First-principles data

Ni1 Sb2 Sm1 (P4/nmm, No. 129) | r²SCAN (remark: 4f moments left out) | net magnetization 0.0 μ_B/atom
Al1 Ga1 S3 (R-3m, No. 166), (0001) face | HSE06, with the vacuum from r2SCAN+rVV10 | IP (HSE06, most stable facet) 7.91 eV | depth of the HSE06 conduction band minimum below the vacuum level 5.18 eV
Al2O3: α-Al2O3 with 1 O and 1 H added, in charge state −1, structure cdbc1c | Our DFT code (PBEsol) | net change in energy since the start -1.37 eV
Rb<sub>2</sub>KGaF<sub>6</sub>:Cr³⁺ under a pressure of 2 GPa | embedded-cluster CASCI(3,5) on r2SCAN orbitals | ²E_g energy level 1.982 eV | ⁴T_2 absorption energy 1.794 eV | emitted photon energy 1.466 eV
Pd2 Se3 Tl1 (R-3m, No. 166) | r2SCAN+rVV10 | net magnetization 0.0 μ_B/atom
Th5N6H2 (R-3m), (0001) surface | r2SCAN+rVV10 | surface energy σ 0.7 J m⁻²
Rb2RaO2 (P-3m1) | HSE06 | calculated band-gap energy 2.4 eV
double perovskite Ca<sub>2</sub>ZnTeO<sub>6</sub> | r²SCAN | net magnetization 0.0 μ_B/atom
Ba4 Bi2 O11 Sb2 (Pm, No. 6) | r²SCAN | theoretical density 7.33 g/cm^3 | energy relative to competing phases 64 meV/atom | crystal binding energy relative to isolated atoms 4.74 eV per atom
monoclinic ScOF | r²SCAN | enthalpy of formation -4.1 eV per atom
Ca1 H14 La4 (I4/m, No. 87) | r²SCAN | theoretical density 4.78 g/cm^3 | energy relative to competing phases -8 meV/atom | crystal binding energy relative to isolated atoms 3.35 eV per atom
Ag2 Br6 Hf1 (R-3, No. 148), (10-11) face | r2SCAN+D4 | surface energy σ 0.2 J m⁻²
BP co-doped with 10^19.05 cm⁻³ Be and 10^16 cm⁻³ O and grown at 1100 °C with an anion share of 1 | VASP (PBEsol with hybrid band edges) | base-10 logarithm of the hole concentration per cm³ 18.82 | log10 of the number of compensating elementary charges per cm³ 17.06 | supersaturation of the dopant 1.43 eV
Zn-doped (10^15 cm⁻³) CuI alloyed with 20% CuBr and grown at 200 °C with an anion share of 0.92 | VASP (PBEsol with hybrid band edges) | base-10 logarithm of the hole concentration per cm³ 18.60 | log10 of the number of compensating elementary charges per cm³ 16.69
GaAs doped to 10^19.3 cm⁻³ with cadmium, grown at 720 °C in 10^−1 bar of hydrogen with the anion chemical potential a fraction 0 of the way from the anion-poor to the anion-rich limit, and subsequently annealed at 550 °C | VASP (PBEsol) | base-10 logarithm of the hole concentration per cm³ 19.30 | log10 of the number of compensating elementary charges per cm³ 12.73 | supersaturation of the dopant 0.239 eV
Co1 La1 Ni4 (Cmmm, No. 65) | r²SCAN | maximum local magnetic moment 1.92 μB | net magnetization 0.44 T | magnitude of the spin polarisation of the Fermi-level density of states 58 % | E(lowest non-FM order) − E(FM) 26 meV per magnetic atom
CsCl-type HfPt, (1 1 0) face | GGA-PBE | workfunction 3.9 eV
RbKAl2Ge2 (P-3m1), (0001) surface | r²SCAN | surface energy σ 0.4 J m⁻²
4H-GaN drift region 10 µm thick with a doping level of 2 × 10¹⁵ cm⁻³ | Band-to-band tunnelling model with HSE06 gap and PBE momentum matrix elements | base-10 logarithm of the tunnel current density at breakdown -17.8 A/cm²
Cs1 Li4 Pt8 (P-6m2, No. 187) | GGA-PBE | enthalpy of formation -0.5 eV per atom
SnSe doped to 10^19 cm⁻³ with potassium, grown at 400 °C in 10^−2.5 bar of hydrogen with the anion chemical potential a fraction 1 of the way from the anion-poor to the anion-rich limit, and subsequently annealed at 275 °C | Our DFT code (r2SCAN) (remark: in holes, at the solubility limit) | base-10 logarithm of the doping limit per cm³ 19.74
Cu1 La1 Pb1 S3 (Pnma, No. 62) | r2SCAN+rVV10 | CBM effective mass 0.42 mₑ
Mg3ZnO4 (Pm-3m), (310) surface | r²SCAN | surface energy σ 1.5 J m⁻²
Cs1 H1 N2 Si1 (Pca2<sub>1</sub>, No. 29) | r2SCAN+rVV10 | calculated minimum direct energy gap 3.30 eV